According to DFT (PBEsol), Au$_2$HgSiTe$_4$ (I$\bar{4}$2m, #121) has an elastic constant C44 of 24.30 GPa, a Poisson's ratio (Hill average) of 0.369, a longitudinal speed of sound in a polycrystal of 3.120 km/s, a transverse speed of sound in a polycrystal of 1.421 km/s and an elastic Debye temperature of 153.0 K.